First-principles data

Be on Ga's site next to F on N's site in wurtzite GaN (P63mc) (charge -1, C1 but nearly Cs symmetry, local vibrational mode: the 3rd highest of 4, in a phonon gap) was studied in HSE06 at r2SCAN's lattice (remark: its lab check passed, but had no case like this), where its harmonic vibrational wavenumber equals 466 1/cm.